Within r²SCAN+rVV10, a C atom (in C6H20Hf2N3O3; bonded to 3 H and N; one of 6 alike) of the adsorbed product of the step Hf-O-H* + Hf(NMe2)4 → Hf-O-Hf(NMe2)3* + HNMe2 (earlier: HfCl4 binds at O-H and loses Cl as HCl, then H2O replaces the grafted group's Cl with OH, releasing HCl (three times)) on α-cristobalite SiO2(101) with 4.9 single silanols per nm² (coverage 0.61 per nm²) (remark: the product may have lower forms) is found to have a shortest bond length C-H of 1.09 Å, a longest bond length C-H of 1.10 Å, a bond length C-N of 1.46 Å and a height above the adsorbate-free surface's top heavy atom of 2.5 Å.
Within r²SCAN+rVV10, a C atom (bonded to 2 H, C and In; one of 3 alike) of intact adsorbed InEt3 on amorphous InGaZnO4 surface with OH at an areal density of 6.9 nm⁻² (coverage 0.86 × 10¹⁴ cm⁻²) (remark: one small patch, and a learned potential made the glass; the surface is metastable, as it has a lower form) is found to have a shortest bond length C-H of 1.09 Å, a longest bond length C-H of 1.10 Å, a bond length C-C of 1.53 Å, a bond length C-In of 2.20 Å and a height above the adsorbate-free surface's top heavy atom of 1.7 Å.
A C atom (bonded to 3 H and C; one of 2 alike) of intact adsorbed ZnEt2 on bare (001) surface of C54-TiSi2 (coverage 0.64 × 10¹⁴ cm⁻²) was studied in r²SCAN+rVV10 (remark: the thin slab distorts; the surface is metastable, as it has a lower form), where its shortest bond length C-H equals 1.09 Å, its longest bond length C-H equals 1.10 Å, its bond length C-C equals 1.53 Å and its height above the adsorbate-free surface's top heavy atom equals 3.5 Å.
Within r²SCAN+rVV10, a C atom (in C3H9Si; bonded to 3 H and Si; one of 3 alike) of the adsorbed product of the step O-H* + SiMe3(NMe2) → O-SiMe3* + HNMe2 on Si0.5Ge0.5(100), with OH on each dimer's Si and H on its Ge, on alternate sides of the row (coverage 0.82 per nm²) (remark: one random arrangement of the alloy; the product may have lower forms) is found to have a shortest bond length C-H of 1.09 Å, a longest bond length C-H of 1.10 Å, a bond length C-Si of 1.87 Å and a height above the adsorbate-free surface's top heavy atom of 0.8 Å.
A C atom (in C2H6N; bonded to 3 H and N; one of 2 alike) of reacted SiH3(NMe2) (split into SiH3 (on Si) and C2H6N (on Si)) on pristine p(2×2)-reconstructed Si(100) with buckled dimers (coverage 0.85 × 10¹⁴ cm⁻²) was studied in r²SCAN+rVV10 (remark: other products may be lower), where its shortest bond length C-H equals 1.09 Å, its longest bond length C-H equals 1.10 Å, its bond length C-N equals 1.45 Å and its height above the adsorbate-free surface's top heavy atom equals 2.2 Å.
Within r²SCAN+rVV10, a C atom (bonded to 3 H and N; one of 2 alike) of intact adsorbed HNMe2 on Ru(0001) surface with a 1/4 ML p(2×2) oxygen adlayer in hcp hollow sites (coverage 0.99 × 10¹⁴ cm⁻²) is found to have a shortest bond length C-H of 1.09 Å, a longest bond length C-H of 1.10 Å, a bond length C-N of 1.48 Å and a height above the adsorbate-free surface's top heavy atom of 1.8 Å.
Within r²SCAN+rVV10, a C atom (bonded to 3 H and C; C-C 1.50 Å) of intact adsorbed acetylacetone (enol) on Ir(111) (clean surface) (coverage 0.98 × 10¹⁴ cm⁻²) is found to have a shortest bond length C-H of 1.09 Å, a longest bond length C-H of 1.10 Å and a height above the adsorbate-free surface's top heavy atom of 2.9 Å.
A C atom (bonded to 2 H, N and C) of intact adsorbed BuNH2 on hydroxylated monoclinic HfO2(-111), with 2.3 terminal OH and 2.3 bridging OH per nm² (coverage 0.76 per nm²) was studied in r²SCAN+rVV10, where its shortest bond length C-H equals 1.09 Å, its longest bond length C-H equals 1.10 Å, its bond length C-N equals 1.48 Å, its bond length C-C equals 1.52 Å and its height above the adsorbate-free surface's top heavy atom equals 1.5 Å.
Within r²SCAN+rVV10, a C atom (in C3H9Si; bonded to 3 H and Si; one of 3 alike) of the adsorbed product of the step O-H* + SiMe3(NMe2) → O-SiMe3* + HNMe2 on In2O3(111) (bixbyite, hydroxylated, bridging OH: 3.4 nm⁻²) (coverage 0.56 × 10¹⁴ cm⁻²) (remark: the product may have lower forms) is found to have a shortest bond length C-H of 1.09 Å, a longest bond length C-H of 1.10 Å, a bond length C-Si of 1.88 Å and a height above the adsorbate-free surface's top heavy atom of 1.4 Å.
Within r²SCAN+rVV10, a C atom (in C2H5; bonded to 3 H and C) of reacted ZnEt2 (split into C2H5Zn (on O) and C2H5 (on Al)) on amorphous Al2O3 surface with OH at an areal density of 7.2 nm⁻² (coverage 0.45 × 10¹⁴ cm⁻²) (remark: one small patch, and a learned potential made the glass; the surface is metastable, as it has a lower form; other products may be lower) is found to have a shortest bond length C-H of 1.09 Å, a longest bond length C-H of 1.10 Å, a bond length C-C of 1.53 Å and a height above the adsorbate-free surface's top heavy atom of 0.9 Å.
A C atom (bonded to 3 H and Al; one of 2 alike) of intact adsorbed AlMe3 on clean (110)-oriented NiAl surface (coverage 1.08 × 10¹⁴ cm⁻²) was studied in r²SCAN+rVV10, where its shortest bond length C-H equals 1.09 Å, its longest bond length C-H equals 1.10 Å, its bond length C-Al equals 1.98 Å and its height above the adsorbate-free surface's top heavy atom equals 3.2 Å.
A C atom (bonded to 3 H and Si; C-Si 1.86 Å; one of 5 alike) of intact adsorbed SiMe3(NHSiMe3) on Rh(111) (clean surface) (coverage 1.01 × 10¹⁴ cm⁻²) was studied in r²SCAN+rVV10 (remark: at best metastable, as a reacted form is lower), where its shortest bond length C-H equals 1.09 Å, its longest bond length C-H equals 1.10 Å and its height above the adsorbate-free surface's top heavy atom equals 3.8 Å.
A C atom (bonded to 2 H and C, and to 2 Mo of the surface) of intact adsorbed C2H4 on Mo(110) (clean surface) (coverage 0.89 × 10¹⁴ cm⁻²) was studied in r²SCAN+rVV10 (remark: at best metastable, as a reacted form is lower), where its shortest bond length C-H equals 1.09 Å, its longest bond length C-H equals 1.12 Å, its bond length C-C equals 1.50 Å, its shortest bond length C-Mo (to the surface) equals 2.18 Å, its longest bond length C-Mo (to the surface) equals 2.47 Å and its height above the adsorbate-free surface's top heavy atom equals 1.9 Å.
Within r²SCAN+rVV10, a C atom (bonded to 2 H, N and C; one of 3 alike) of intact adsorbed NEt3 on clean (100)-oriented TiN surface (coverage 0.86 × 10¹⁴ cm⁻²) is found to have a shortest bond length C-H of 1.09 Å, a longest bond length C-H of 1.10 Å, a bond length C-N of 1.48 Å, a bond length C-C of 1.52 Å and a height above the adsorbate-free surface's top heavy atom of 3.0 Å.
Within r²SCAN+rVV10, a C atom (bonded to 3 H and N; one of 2 alike) of intact adsorbed SiMe3(NMe2) on OH-terminated anatase TiO2(001) (4.7 terminal OH nm⁻²) (coverage 0.78 × 10¹⁴ cm⁻²) (remark: the real surface's full reconstruction is left out; at best metastable, as a reacted form is lower) is found to have a shortest bond length C-H of 1.09 Å, a longest bond length C-H of 1.10 Å, a bond length C-N of 1.49 Å and a height above the adsorbate-free surface's top heavy atom of 1.2 Å.
Within r²SCAN+rVV10, a C atom (bonded to 2 H, N and C; one of 8 alike) of gaseous tetrakis(diethylamido)titanium (Ti(NEt2)4) (molecule in vacuo) is found to have a shortest bond length C-H of 1.09 Å, a longest bond length C-H of 1.10 Å, a bond length C-N of 1.45 Å and a bond length C-C of 1.53 Å.
A C atom (in C2H5Zn; bonded to 2 H, C and Zn) of the adsorbed product of the step N-H* + ZnEt2 → N-ZnEt* + C2H6 on β-Si3N4(0001) slab terminated by 6.0 NH2 and 6.0 NH per square nanometer of surface (coverage 0.67 × 10¹⁴ cm⁻²) was studied in r²SCAN+rVV10 (remark: the product may have lower forms), where its shortest bond length C-H equals 1.09 Å, its longest bond length C-H equals 1.10 Å, its bond length C-C equals 1.53 Å, its bond length C-Zn equals 1.96 Å and its height above the adsorbate-free surface's top heavy atom equals 1.7 Å.
Within r²SCAN+rVV10, a C atom (bonded to 2 H and 2 C; C-C 1.52 Å) of gaseous butanol (BuOH) (isolated molecule) is found to have a shortest bond length C-H of 1.09 Å and a longest bond length C-H of 1.10 Å.
A C atom (bonded to 3 H and C; one of 2 alike) of intact adsorbed acetylacetone (enol) on clean (110)-oriented InP surface (coverage 0.68 × 10¹⁴ cm⁻²) was studied in r²SCAN+rVV10, where its shortest bond length C-H equals 1.09 Å, its longest bond length C-H equals 1.10 Å, its bond length C-C equals 1.48 Å and its height above the adsorbate-free surface's top heavy atom equals 2.8 Å.
Within r²SCAN+rVV10, a C atom (in C3H10NSi; bonded to 3 H and Si, and to Ta of the surface) of reacted SiMe3(NHSiMe3) (split into C3H10NSi (on Ta) and C3H9Si (on Ta)) on structurally distorted (100)-oriented cubic TaN with a bare surface (coverage 0.65 × 10¹⁴ cm⁻²) (remark: the thin slab distorts; the surface is metastable, as it has a lower form; other products may be lower) is found to have a shortest bond length C-H of 1.09 Å, a longest bond length C-H of 1.10 Å, a bond length C-Si of 1.89 Å, a bond length C-Ta (to the surface) of 2.86 Å and a height above the adsorbate-free surface's top heavy atom of 2.2 Å.
A C atom (bonded to 2 H and 2 C; one of 2 alike) of intact adsorbed tricarbonyl(1,3-cyclohexadiene)ruthenium on Cu(111) (clean surface) (coverage 1.14 × 10¹⁴ cm⁻²) was studied in r²SCAN+rVV10 (remark: at best metastable, as a reacted form is lower), where its shortest bond length C-H equals 1.09 Å, its longest bond length C-H equals 1.10 Å, its shortest bond length C-C equals 1.51 Å, its longest bond length C-C equals 1.53 Å and its height above the adsorbate-free surface's top heavy atom equals 4.7 Å.
A C atom (bonded to 3 H and C; one of 3 alike) of intact adsorbed AlEt3 on clean (110)-oriented RuAl surface (coverage 1.00 × 10¹⁴ cm⁻²) was studied in r²SCAN+rVV10, where its shortest bond length C-H equals 1.09 Å, its longest bond length C-H equals 1.13 Å, its bond length C-C equals 1.52 Å and its height above the adsorbate-free surface's top heavy atom equals 2.9 Å.
Within r²SCAN+rVV10, a C atom (in C2H6N; bonded to 3 H and N; one of 2 alike) of the adsorbed product of the step SiMe3(NMe2) → SiMe3* + NMe2* on bare Pt(111) (coverage 0.94 per nm²) (remark: the program warned about the relaxation's electronic state; the product may have lower forms) is found to have a shortest bond length C-H of 1.09 Å, a longest bond length C-H of 1.10 Å, a bond length C-N of 1.47 Å and a height above the adsorbate-free surface's top heavy atom of 2.6 Å.
Within r²SCAN+rVV10, a C atom (bonded to 3 H and Ga, and to Al of the surface) of intact adsorbed GaMe3 on bare AlN(10-10) (coverage 1.08 per nm²) (remark: partly dissociated, with a bond stretched by over 18%; at best metastable, as a reacted form is lower) is found to have a shortest bond length C-H of 1.09 Å, a longest bond length C-H of 1.10 Å, a bond length C-Ga of 2.38 Å, a bond length C-Al (to the surface) of 2.06 Å and a height above the adsorbate-free surface's top heavy atom of 2.1 Å.
Within r²SCAN+rVV10, a C atom (in C9H24HfN3; bonded to 3 H and N; one of 3 alike) of the adsorbed product of the step O-H* + Hf(NEtMe)4 → O-Hf(NEtMe)3* + HNEtMe on OH-terminated m-ZrO2(-111) (4.5 bridging OH nm⁻²) (coverage 0.75 × 10¹⁴ cm⁻²) (remark: the product may have lower forms) is found to have a shortest bond length C-H of 1.09 Å, a longest bond length C-H of 1.10 Å, a bond length C-N of 1.45 Å and a height above the adsorbate-free surface's top heavy atom of 4.3 Å.
Within r²SCAN+rVV10, a C atom (in C9H24HfN3; bonded to 3 H and C; C-C 1.52 Å) of the adsorbed product of the step Hf(NEtMe)4 → Hf(NEtMe)3* + NEtMe* on bare Ge(100), with buckled dimers (p(2×2)) (coverage 0.78 per nm²) (remark: the product may have lower forms) is found to have a shortest bond length C-H of 1.09 Å, a longest bond length C-H of 1.10 Å and a height above the adsorbate-free surface's top heavy atom of 3.9 Å.
Within r²SCAN+rVV10, a C atom (in C2H6N; bonded to 3 H and N; one of 2 alike) of the adsorbed product of the step Hf(NMe2)4 → Hf(NMe2)3* + NMe2* on bare GaAs(110) (coverage 0.74 per nm²) (remark: the product may have lower forms) is found to have a shortest bond length C-H of 1.09 Å, a longest bond length C-H of 1.11 Å, a bond length C-N of 1.44 Å and a height above the adsorbate-free surface's top heavy atom of 2.4 Å.
Within r²SCAN+rVV10, a C atom (bonded to 2 H, N and C) of gaseous ethylamine (EtNH2) (molecule in vacuo) is found to have a shortest bond length C-H of 1.09 Å, a longest bond length C-H of 1.10 Å, a bond length C-N of 1.46 Å and a bond length C-C of 1.52 Å.
A C atom (bonded to 3 H and N; one of 8 alike) of intact adsorbed Ti(NMe2)4 on clean (100)-oriented MgO surface (coverage 0.71 × 10¹⁴ cm⁻²) was studied in r²SCAN+rVV10, where its shortest bond length C-H equals 1.09 Å, its longest bond length C-H equals 1.10 Å, its bond length C-N equals 1.45 Å and its height above the adsorbate-free surface's top heavy atom equals 5.3 Å.
Within r²SCAN+rVV10, a C atom (in C9H24HfN3; bonded to 3 H and N; one of 3 alike) of the adsorbed product of the step O-H* + Hf(NEtMe)4 → O-Hf(NEtMe)3* + HNEtMe on β-phase Ga2O3 (010) facet with a hydroxyl layer of 5.8 terminally bound and 5.8 bridge-bonded OH per nm² (coverage 0.73 × 10¹⁴ cm⁻²) (remark: the product may have lower forms) is found to have a shortest bond length C-H of 1.09 Å, a longest bond length C-H of 1.10 Å, a bond length C-N of 1.45 Å and a height above the adsorbate-free surface's top heavy atom of 3.4 Å.
A C atom (bonded to 3 H and O; one of 3 alike) of gaseous trimethoxy(methyl)silane (SiMe(OMe)3) (molecule in vacuo) was studied in r²SCAN+rVV10, where its shortest bond length C-H equals 1.09 Å, its longest bond length C-H equals 1.10 Å and its bond length C-O equals 1.42 Å.
A C atom (in CH3; bonded to 3 H, and to 3 W of the surface) of the adsorbed product of the step SiMe3* → SiMe2* + Me* (earlier: SiMe3(NMe2) dissociates at its bond to NMe2) on W(110) (clean surface) (coverage 0.88 × 10¹⁴ cm⁻²) was studied in r²SCAN+rVV10 (remark: the product may have lower forms), where its shortest bond length C-H equals 1.11 Å, its longest bond length C-H equals 1.13 Å, its shortest bond length C-W (to the surface) equals 2.25 Å, its longest bond length C-W (to the surface) equals 2.46 Å and its height above the adsorbate-free surface's top heavy atom equals 1.7 Å.